Computed values

According to PBE+D3(BJ), HfS2Se2Ta (space group No. 10) has a mean density of states in a window of roughly ±0.2 eV centred on E_F of 0.339 states/eV per atom. At the revPBE level, a (001) film of NiSi (about 8 Å thick, with Al for the outermost Si) (remark: doubtful) shows a mean density of states in a window of roughly ±0.2 eV centred on E_F of 0.355 states/eV per atom.